{"formula": "gaseous Ir(acac)2", "case": "name: bis(acetylacetonato)iridium", "xc": "PBE0-D3(BJ)//ωB97X-D3(BJ)", "remark": "not checked against measurements", "vertical ionization energy [eV]": 6.93, "vertical electron affinity [eV]": 1.02, "adiabatic electron affinity [eV]": 1.05, "anion vertical detachment energy [eV]": 1.15}